First-principles data

SOGGA11 gives disilver oxide (R3̄m) ((0001) in-plane biaxial strain of +1.2%) a D(E) averaged from about 0.2 eV below to about 0.2 eV above EF of 0.688 states/eV per atom, an E_strain of 0.233 meV per atom and a ⟨σ∥⟩ (tension positive) of 0.760 GPa.
DFT-LDA gives CuMo₂Ti (P4mm) a D(E) averaged from about 0.2 eV below to about 0.2 eV above EF of 0.881 states/eV per atom and a ⟨vF⟩ of 2.582 10⁵ m/s.
DFT-LDA predicts that Ti3Sn (Pm-3m) has a D(E) averaged from about 0.2 eV below to about 0.2 eV above EF of 1.468 states/eV per atom.
HSE06 hybrid DFT predicts that Ti6AgAu (Pm-3) has a D(E) averaged from about 0.2 eV below to about 0.2 eV above EF of 0.522 states/eV per atom.
optPBE-vdW predicts that NiTa2Se6 (C2/m) has a D(E) averaged from about 0.2 eV below to about 0.2 eV above EF of 0.197 states/eV per atom.
DFT (PBEsol) gives Au8Ag (I4/mmm) (+0.5% uniaxial strain along [110]) (remark: doubtful) a D(E) averaged from about 0.2 eV below to about 0.2 eV above EF of 0.252 states/eV per atom.
DFT-LDA gives AlAgPtRh (F4̄3m) a D(E) averaged from about 0.2 eV below to about 0.2 eV above EF of 0.617 states/eV per atom and a ⟨vF⟩ of 4.242 10⁵ m/s.
r²SCAN+rVV10 gives Ga4N2PSb (Cm) a D(E) averaged from about 0.2 eV below to about 0.2 eV above EF of 0.129 states/eV per atom.
r2SCAN meta-GGA gives GaAu₃ (Immm) a D(E) averaged from about 0.2 eV below to about 0.2 eV above EF of 0.216 states/eV per atom and a ⟨vF⟩ of 9.307 10⁵ m/s.
HSE06 hybrid DFT gives La₃AsS (P2₁/m) a D(E) averaged from about 0.2 eV below to about 0.2 eV above EF of 0.716 states/eV per atom.
HSEsol predicts that MnFe4Pt3 (Pmm2) (on the lattice of MnFe4Ni3) (remark: doubtful: the cell isn't fully relaxed) has a D(E) averaged from about 0.2 eV below to about 0.2 eV above EF of 0.299 states/eV per atom, a near-EF spin polarization of -34.98 % and a highest spin moment of any atom of 3.770 μB.
HSE06 hybrid DFT predicts that IrCo₂TiSi₅ (P3m1) (biaxially strained by +1% in the (0001) plane, cell otherwise fixed) has a D(E) averaged from about 0.2 eV below to about 0.2 eV above EF of 0.345 states/eV per atom.
HSE06 hybrid DFT predicts that Ti4IrNi3 (R-3m) (-1.6% biaxial strain in the (0001) plane) has a D(E) averaged from about 0.2 eV below to about 0.2 eV above EF of 0.668 states/eV per atom, an E_strain of 5.152 meV per atom and a ⟨σ∥⟩ (tension positive) of -3.947 GPa.
r²SCAN+SOC gives La2Pd4Ga3Si (P-4m2) (remark: doubtful) a D(E) averaged from about 0.2 eV below to about 0.2 eV above EF of 0.524 states/eV per atom.
DFT-LDA predicts that NiMnSc₂ (P4/mmm) has a D(E) averaged from about 0.2 eV below to about 0.2 eV above EF of 0.917 states/eV per atom, a ⟨vF⟩ of 2.653 10⁵ m/s, a near-EF spin polarization of -60.25 % and a highest spin moment of any atom of 1.172 μB.
DFT (PBEsol) gives MoBaSe₃ (P6₃/mmc) a D(E) averaged from about 0.2 eV below to about 0.2 eV above EF of 0.432 states/eV per atom, a near-EF spin polarization of 59.49 % and a highest spin moment of any atom of 1.093 μB.